Computed values

| formula | space group | case | theory | remark | result |
|---|---|---|---|---|---|
| NaLaZr₂O₆ | Pmma | +3.6% biaxial strain in the (010) plane | DFT-PBE | - | E_strained − E_unstrained 30.94 meV/atom; average in-plane stress (σxx + σyy)/2 (tensile > 0) 9.536 GPa |
| spinel CdGa₂O₄ | Fd-3m | -1% uniaxial strain along [110] | DFT-PBE | - | atomic volume 12 A^3/atom |
| InGaAlP₃ | P3m1 | +0.75% biaxial strain in the (11-20) plane | HSE06@PBE | - | calculated bandgap 1.9 eV |
| Zn₃Si₂GeN₆ | P31m | +0.8% uniaxial strain along [11-20] | DFT-PBE | - | average strain perpendicular to the loading direction -0.196 % |
| fluorite-type CoSi₂ | Fm-3m | -1.5% biaxial strain in the (111) plane | DFT-r2SCAN | doubtful | E_strained − E_unstrained 6.606 meV/atom |
| PbSnHf₂O₆ | P4/mmm | - | MACE-MPA-0 (machine-learned potential) | - | c44 58.88 GPa; Poisson's ratio from the Hill-averaged bulk and shear moduli 0.303; polycrystalline longitudinal sound velocity 5.504 km/s; polycrystalline shear wave velocity 2.924 km/s; θD from elastic constants 400.8 K |
| Ga₂AlPAs₂ | P3m1 | +0.75% biaxial strain in the (11-20) plane | SCAN | - | me* 0.08 m0 |
| YSn₃ | Pm-3m | - | PET-MAD-S 1.6 (machine-learned potential) | - | atomic volume 26 A^3/atom |